With r2SCAN+rVV10, we obtain for the (001) surface of InAl4Bi2Sb3 (I-4m2) (remark: may be polar) a surface energy of 1.06 J/m2.
Calculations on the (111) surface of Ru2VSi (P4/mmm) with r2SCAN yield a surface energy of 2.42 J/m2.
With r2SCAN, we obtain for the (100) surface plane of thallium zirconium selenide (Tl2ZrSe3) (P2_1/m) a surface energy of 0.14 J/m2.
With r2SCAN, we obtain for the (100) surface plane of thorium arsenide (Th3As4) (Pnma) a surface energy of 0.89 J/m2.
Calculations on the (310) surface plane of niobium oxide (NbO) (Pm-3m) with r2SCAN yield a surface energy of 2.04 J/m2.
Calculations on the (130) surface plane of lanthanum platinum germanide (LaPtGe2) (Immm) with r2SCAN yield a surface energy of 1.01 J/m2.
Calculations on the (11-20) surface of InSnGeAs (R3m) with r2SCAN+rVV10 yield a surface energy of 0.82 J/m2.
Calculations on the (0001) surface plane of TiW3 intermetallic (R-3m) with r2SCAN yield a surface energy of 3.21 J/m2.